PtSeO₃ [P2₁/m, No. 11] by r2SCAN+rVV10 => mean atomic volume 14.6 Å3/atom
Rb3AsTeSeS2 [Pnma], start: r²SCAN by G₀W₀@r2SCAN => min. Eg^dir (G0W0, r2SCAN start) 3.62 eV, r2SCAN-based G0W0 direct–fundamental gap difference 0.02 eV
ScNiAg₃Bi₃ [Pmm2, No. 25] by r2SCAN+rVV10 => mean atomic volume 22.5 Å3/atom
Fe₃RhGe₄ [R3, No. 146] by r2SCAN => enthalpy of formation -0.04 eV/atom